Simulation summary

Compound  Case  Functional  Remark  Result
dissociation of adsorbed AlBr into adsorbed Al and Br on W(110)  -  r2SCAN+rVV10//rev-vdW-DF2  this method puts whole depositions too far uphill  ΔEr (each adsorbed species calculated separately) -0.40 eV
clean Mo(110)  reaction [CH3S]* + MoO2Cl2 → Cl* + [CH3S]MoO2Cl at a full inhibitor layer of methanethiol (bound by MeSH → CH3S* + ½ H2; 7.8 per nm²), in-plane cell area 1.54 nm²  optB88-vdW//r2SCAN+rVV10  not checked against measurements  reaction energy to the adsorbed products, relative to the separated reactants -0.64 eV; reaction energy including product desorption, relative to the separated reactants 0.42 eV
OSG (SiCOH) with two methyl groups per three Si atoms (modeled as Si27C18O45H54)  reaction Si-O + H2S → Si-SH + H-O of one molecule with one Si-O bond, lowest identified by screening such bonds  PBE0-D3(BJ) on r2SCAN+rVV10 geometries  the same calculation in r2SCAN+rVV10 missed its lab check on reaction energies; the glass is a bond-switching model  reaction energy ΔE referenced to the isolated molecule and the bare glass, negative if favorable 0.12 eV
reaction iPr-dad* → 2 CH3CH(CH3)NCH* on Al/Co-terminated CoAl(110)  iPr-dad: 1,4-diisopropyl-1,4-diazabutadiene  optB88-vdW//rev-vdW-DF2  not checked against measurements  ΔEr (each adsorbed species calculated separately) -0.53 eV
Si36N22C28H54 model of a-SiCN:H at 39 at% H  reaction Si-CH3 + HF → Si-F + CH4 of one molecule with one Si-CH3 bond, for one 1.86 Å Si–C bond selected for low transition-state energy, attacked Si coordinated by 2 N and 2 C, leaving C by 3 H and 1 Si, at 110°, 111° and 112° to the breaking bond  PBE0-D3(BJ) on r2SCAN+rVV10 geometries  the same calculation in r2SCAN+rVV10 missed its lab check on reaction energies; the glass is a bond-switching model  reaction energy (relative to the gas-phase molecule and pristine glass, by-product in the gas phase, negative if exothermic) -1.38 eV
a-Ta2O5 with an OH site density of 4.7 sites/nm²  reaction Ru(tmm)(CO)3 → Ru(tmm)(CO)2* + CO (Ru(tmm)(CO)3 = tricarbonyl(trimethylenemethane)ruthenium) at a full inhibitor layer of acetic acid (bound by AcOH + OH* → C2H3O2* + H2O; 3.9 per nm²), in-plane cell area 1.27 nm²  optB88-vdW//r2SCAN+rVV10  not checked against measurements; one patch of a glass that a learned potential made; the reference layer relaxed to a lower form; the slab has a lower form  reaction energy to the adsorbed products, relative to the separated reactants 0.21 eV
splitting of surface-bound CH3CH into surface-bound CH3 and CH on the nitrogen-terminated (10-11) face of the epsilon phase of TaN  -  rev-vdW-DF2  not checked against measurements  ΔEr (each adsorbed species calculated separately) -0.61 eV
Ti(0001) + 5.1 Cl nm⁻² (terrace)  etch step *TiCl2 + *Cl → TiCl3(g) (the Ti is an adatom, and takes Cl from the terrace), 1.19 nm² slab cell  RPBE//r2SCAN+rVV10  not checked against measurements; its electronic state is in doubt; r2SCAN+rVV10's magnetism here may be an artefact; the product is barely a minimum  energy change of the surface reaction up to the adsorbed products, without desorption 0.29 eV
the reaction Ti(CH3)(Cp)* → Ti(CH3)* + (Cp)* on Al-terminated Al3Ti(110)  -  r2SCAN+rVV10//rev-vdW-DF2  this method puts whole depositions too far uphill  ΔEr (each adsorbed species calculated separately) 1.25 eV
a-TiO2 with an OH site density of 4.1 sites/nm²  reaction Hf(OtBu)4 → Hf(OtBu)3* + OtBu* (Hf(OtBu)4 = tetrakis(tert-butoxo)hafnium), in-plane cell area 1.46 nm²  HSE06-D3(BJ)//r2SCAN+rVV10  not checked against measurements; one patch of a glass that a learned potential made; the product is barely a minimum  reaction energy to the adsorbed products, relative to the separated reactants -2.36 eV
the reaction RuH(PF3)2* → RuH(PF3)* + PF3* on Al-terminated RuAl(100)  -  optB88-vdW//rev-vdW-DF2  this method puts whole depositions too far uphill; an adsorbate has partly split  ΔEr (each adsorbed species calculated separately) 0.25 eV
H abstraction from SiH2N(C(CH3)(NCH3))(CH3)* by the Si-terminated IrSi(011) surface (lattice constants b < a < c) to give SiHN(C(CH3)(NCH3))(CH3)* and H*  -  optB88-vdW//rev-vdW-DF2  not checked against measurements  ΔEr (each adsorbed species calculated separately) -0.41 eV